First-principles data

PbTl$_{2}$GeS$_{4}$ (P2$_{1}$/c, #14) / r2SCAN+rVV10 shifted to the HSE06 gap / calculated optical absorption onset relative to E$_{g}$: 0.18 eV / photon energy at which the direct absorption coefficient reaches 10 μm⁻¹: 2.95 eV / direct contribution to the absorption coefficient at 589 nm: 0.00 per μm / theoretical maximum power conversion efficiency of a 0.5 μm thick solar cell from direct absorption: 9.6 %
ZnAuSr$_{2}$N (P2$_{1}$/m, #11) / r2SCAN / ρλ product along the least favorable axis: 102 ×10⁻¹⁶ Ω m²